DFT results

Within r²SCAN, orthorhombic TbIrGa in Pnma, No. 62 is found to have a compression modulus of 134 GPa. Within r2SCANh, In2GeTe6 in C2/c is found to have an average volume per atom of 41.0 A^3/atom. Within r2SCAN+rVV10, BeZnSi2P4 in I-4 is found to have an elongation of the equilibrium crystal habit of 1.09, an ECS flatness of 1, a Wulff area ratio A_{hkl}/A_total for the dominant form of 45 %, a weighted surface energy of the Wulff shape of 1.28 J/m^2, a formation energy E_f of 5 nm NPs of -0.236 eV atom⁻¹ and an equilibrium morphology sphericity of 0.95. trigonal CsAl3Si2F18 in P-3m1, No. 164 was studied in r²SCAN, where its ΔHf equals -3.60 eV atom⁻¹. Within HSE06, as a correction to r2SCAN, the (010) surface plane of monoclinic samarium orthotantalate in C2/c, No. 15 (against: SiC) (remark: 4f levels left out) is found to have a HSE06 depth of the valence band maximum below the vacuum level of 8.35 eV and an electron affinity (EA) from the HSE06 hybrid functional of 2.67 eV. Within r2SCAN+rVV10, tetragonal KTa3W2Ru4As2 in P4/mmm, No. 123 is found to have a compression modulus of 157 GPa. Within r²SCAN, the (101) surface of LaNiIr in Imma (no spin) is found to have a workfunction of 2.78 eV. Within rev-vdW-DF2, BaMgPbAs2 in R-3m is found to have an exfoliation energy normalised by in-plane area of 26.6 meV/Å². trigonal NaMg6Hf11Cd3ZnB30 in P31m, No. 157 was studied in r²SCAN, where its average volume per atom equals 12.4 A^3/atom. tetragonal Li2BaSnS4 in I-42m, No. 121 was studied in r2SCAN+rVV10, where its shear modulus equals 22 GPa and its E equals 56 GPa. Within r²SCAN, Mn3Zn2N in P4132 (remark: the magnetic order is undecided) is found to have a maximum local moment m_max of 3.09 μB, a magnetization of 0.00 T, a Fermi-level spin polarization magnitude of 0.00 % and an energy advantage of parallel spin alignment over the best alternative arrangement of -106 meV per magnetic atom. Ag6Mo2O9 in R-3m was studied in r²SCAN, where its compression modulus equals 67 GPa.